First-principles data

When lead scandium antimonate (Pb2ScSbO6) [R3] is calculated with r2SCAN meta-GGA, the formation energy is -2.1 eV/atom.

When LaLuO3 [Pnma] is calculated with r2SCAN meta-GGA, the formation energy is -3.8 eV/atom.

When CuMnS2 [I-42d] is calculated with r2SCAN meta-GGA, the formation energy is -0.7 eV/atom.

We ran r2SCAN meta-GGA on NbNCl [Pmmn] and found that its formation energy is -1.4 eV/atom.

We ran DFT (PBEsol) on Sc3S4 [Cmmm] and found that its formation energy is -2.0 eV/atom.

We ran r2SCAN meta-GGA on Ba4Ca2Sn9O24 [C2/m] and found that its formation energy is -2.3 eV/atom.

We ran r2SCAN meta-GGA on CsRbHfWO3(BO3)2 [Pna21] and found that its formation energy is -2.7 eV/atom.

When Sc3AgN [Pm-3m] is calculated with r2SCAN meta-GGA, the formation energy is -1.0 eV/atom.

When TeSeO4 [Ima2] is calculated with HSE06 hybrid DFT, the formation energy is -0.8 eV/atom.

We ran r2SCAN meta-GGA on Sc2TiB4N [R-3m] and found that its formation energy is -1.3 eV/atom.

We ran r2SCAN+U on LiFe2Rh3O8 [P4332] and found that its formation energy is -1.4 eV/atom.

We ran HSE06+D3 on CaBi2O4 [R-3m] and found that its formation energy is -1.7 eV/atom.

We ran r2SCAN+rVV10 on CsSbTe4 [P21/c] and found that its formation energy is -0.4 eV/atom.

We ran r2SCANh on Zn2Ti5O12 [R-3] and found that its formation energy is -3.0 eV/atom.

When VO2 (P21/c) is measured, the formation enthalpy is -172 kcal/mol (298 K). When paramontroseite vanadium(IV) oxide is calculated with r2SCAN+U, the formation energy is -2.4 eV/atom.

When Th3P4 (I-43d) is measured, the formation enthalpy is -1140.2 kJ/mol (298 K). We ran HSE06 hybrid DFT on trithorium tetraphosphide (Th3P4) [I-43d] and found that its formation energy is -1.6 eV/atom.

As measured, SbO2 (Pna21) has a formation enthalpy of -907.5 kJ/mol for Sb2O4 (cervantite, 298.15 K). When antimony(III,V) oxide (SbO2) [Pna21] is calculated with r2SCAN meta-GGA, the formation energy is -1.5 eV/atom.

Experiment gives SiC (phase not stated) a formation enthalpy of -65.3 kJ/mol (298 K). When carborundum (SiC) [Pmn21] is calculated with r2SCAN meta-GGA, the formation energy is -0.3 eV/atom.

When zirconium monotelluride (ZrTe) [P4/nmm] is calculated with r2SCAN+D4, the formation energy is -1.0 eV/atom.

When Ba7Bi8O24 [I-4] is calculated with r2SCAN meta-GGA, the formation energy is -1.9 eV/atom.

We ran r2SCAN meta-GGA on Ti3Mo4C7 [R-3m] and found that its formation energy is -0.6 eV/atom.

We ran r2SCAN meta-GGA on Na2CuAsS4 [I-4] and found that its formation energy is -0.7 eV/atom.

We ran r2SCAN meta-GGA on Pd5CuHg3 [C2/m] and found that its formation energy is -0.2 eV/atom.

Experiment gives TiO2 (Pbca) a formation enthalpy of -941.8 kJ/mol (brookite, 298 K). We ran HSE06 hybrid DFT on brookite TiO2 [Pbca] and found that its formation energy is -3.2 eV/atom.